Simulation summary

At the rSCAN level, Au3TaSe3S [R3m] (remark: doubtful: it includes the strain energy of another functional's geometry) shows a mixing energy relative to Au3TaSe4 and Au3TaS4 in the P-43m structure of -3.607 meV per atom.